- transition state in the aqueous cleavage of the Ge-H bond of GeH(SiH3)2-H (a cluster model of SiGe) by OH⁻, 3 further explicit waters, etchant at 1 mol/L, direct path with no adduct; at this point: Ge-O forms, Ge-H breaks and H transfer: ωB97M-V/SMD//B3LYP-D4 Wiberg bond order (WBO) of the germanium–hydrogen bond to the leaving group 0.17, IAO charge on the central Ge atom 0.43 e, leaving H atom charge (IAO) -0.34 e, WBI of the forming Ge–O bond 0.60
- the second transition state in the aqueous cleavage of the Ge-H bond of Ge(SiH3)2(OH)-H (a cluster model of SiGe) by F⁻, 3 further explicit waters, etchant at 1 mol/L, associative path; at this point: Ge-H breaks and 2 H transfers: ωB97M-V/SMD//B3LYP-D4 Wiberg bond order (WBO) of the germanium–hydrogen bond to the leaving group 0.19, IAO charge on the central Ge atom 0.83 e, leaving H atom charge (IAO) -0.29 e
- intermediate in the aqueous oxidation of the Ge-H bond of GeH(SiH3)F-H (a cluster model of SiGe) by peracetic acid, 3 further explicit waters, etchant at 1 mol/L, multistep oxidation; at this point: adduct: ωB97M-V/SMD//B3LYP-D4 Wiberg bond order (WBO) of the germanium–hydrogen bond to the leaving group 0.94, IAO charge on the central Ge atom 0.68 e, leaving H atom charge (IAO) -0.10 e, new-bond Ge–O Wiberg index 0.22
- first transition state in the aqueous oxidation of the Ge-H bond of Ge(OH)3-H by H2O2, 3 further explicit waters, etchant at 1 mol/L, multistep oxidation; at this point: Ge-O forms and 2 H transfers: ωB97M-V/SMD//B3LYP-D4 Wiberg bond order (WBO) of the germanium–hydrogen bond to the leaving group 0.84, IAO charge on the central Ge atom 1.46 e, leaving H atom charge (IAO) -0.14 e, WBI of the forming Ge–O bond 0.38
- first intermediate in the aqueous cleavage of the Ge-H bond of Ge(GeH3)F2-H (a cluster model of germanium) by F⁻, 3 further explicit waters, etchant at 1 mol/L, associative path; at this point: adduct: ωB97M-V/SMD//B3LYP-D4 Wiberg bond order (WBO) of the germanium–hydrogen bond to the leaving group 0.91, IAO charge on the central Ge atom 1.14 e, leaving H atom charge (IAO) -0.10 e
- third transition state in the aqueous cleavage of the Ge-H bond of Ge(GeH3)F2-H (a cluster model of germanium) by HF2⁻, 3 further explicit waters, etchant at 1 mol/L, associative path; at this point: Ge-H breaks and H transfer: ωB97M-V/SMD//B3LYP-D4 Wiberg bond order (WBO) of the germanium–hydrogen bond to the leaving group 0.37, IAO charge on the central Ge atom 1.39 e, leaving H atom charge (IAO) -0.23 e
- transition state in the aqueous oxidation of the Ge-H bond of Ge(GeH3)2(OH)-H (a cluster model of germanium) by peracetic acid, 3 further explicit waters, etchant at 1 mol/L, one-step oxidation; at this point: Ge-O forms, H-O forms, Ge-H breaks and O-O breaks: ωB97M-V/SMD//B3LYP-D4 (remark: probably too high, as this functional overestimates saddles with a long O-O bond) Wiberg bond order (WBO) of the germanium–hydrogen bond to the leaving group 0.68, IAO charge on the central Ge atom 0.60 e, leaving H atom charge (IAO) -0.02 e, WBI of the forming Ge–O bond 0.10
- first transition state in the aqueous oxidation of the Ge-H bond of Ge(GeH3)2F-H (a cluster model of germanium) by H2O2, 3 further explicit waters, etchant at 1 mol/L, multistep oxidation; at this point: Ge-O forms and 2 H transfers: ωB97M-V/SMD//B3LYP-D4 Wiberg bond order (WBO) of the germanium–hydrogen bond to the leaving group 0.92, IAO charge on the central Ge atom 0.57 e, leaving H atom charge (IAO) -0.10 e, WBI of the forming Ge–O bond 0.42
- second transition state in the aqueous cleavage of the Ge-H bond of Ge(OH)3-H by F⁻, 3 further explicit waters, etchant at 1 mol/L, associative path; at this point: Ge-H breaks: ωB97M-V/SMD//B3LYP-D4 Wiberg bond order (WBO) of the germanium–hydrogen bond to the leaving group 0.08, IAO charge on the central Ge atom 1.78 e, leaving H atom charge (IAO) -0.46 e
- the transition state in the aqueous cleavage of the Ge-H bond of GeH(GeH3)2-H (a cluster model of germanium) by HF with acetic acid, 3 further explicit waters, etchant at 1 mol/L, its parts already together, direct path with no adduct; at this point: Ge-F forms, Ge-H breaks and 5 H transfers: ωB97M-V/SMD//B3LYP-D4 Wiberg bond order (WBO) of the germanium–hydrogen bond to the leaving group 0.44, IAO charge on the central Ge atom 0.41 e, leaving H atom charge (IAO) -0.24 e, WBI of the forming Ge–F bond 0.29
- the transition state in the aqueous oxidation of the Ge-H bond of Ge(SiH3)2(OH)-H (a cluster model of SiGe) by peracetic acid, 3 further explicit waters, etchant at 1 mol/L, one-step oxidation; at this point: Ge-O forms, H-O forms, Ge-H breaks, O-O breaks and 2 H transfers: ωB97M-V/SMD//B3LYP-D4 (remark: probably too high, as this functional overestimates saddles with a long O-O bond) Wiberg bond order (WBO) of the germanium–hydrogen bond to the leaving group 0.66, IAO charge on the central Ge atom 0.54 e, leaving H atom charge (IAO) 0.01 e, WBI of the forming Ge–O bond 0.11
- second intermediate in the aqueous oxidation of the Ge-H bond of GeF3-H by peracetic acid, 3 further explicit waters, etchant at 1 mol/L, multistep oxidation; at this point: adduct: ωB97M-V/SMD//B3LYP-D4 Wiberg bond order (WBO) of the germanium–hydrogen bond to the leaving group 0.84, IAO charge on the central Ge atom 1.55 e, leaving H atom charge (IAO) -0.15 e